Computed values

| crystal | space group | method | me* [m_0] |
|---|---|---|---|
| trigonal NiMn(OH)₂Cl₂ | #156 | r²SCAN+U+rVV10 | 4.80 |